Computed values

At the r2SCAN level, interstitial lithium atom at a 30° Shockley partial dislocation in C (Fd-3m) (Burgers vector 1/6⟨112⟩, line along ⟨110⟩, glide plane (111), core structure: glide set, with its core atoms paired along the line, one defect per 10.1 Å of line) shows a d_min(Li–X) in bulk, X = any neighboring atom, charge state +1 of 1.63 Å and a Löwdin charge of Li in the bulk, charge state +1 of 0.83 e.